Simulation summary

Within r2SCAN, MnNbNi2 (space group #225) is found to have a V/N of 13.4 Å³/atom.
Be5ZnZr3 (space group #155) was studied in r2SCAN, where its shear modulus equals 91.4 GPa and its Young's modulus equals 219 GPa.
Within r²SCAN+rVV10, Tl2AgSbS4 (space group Cc) is found to have a bulk modulus K of 20 GPa.
Ag3MnO4 (space group #218) was studied in PBE, where its largest local moment equals 1.28 μ_B, its magnetization equals 0.00 T and its E(lowest non-FM order) − E(FM) equals -30 meV per magnetic atom.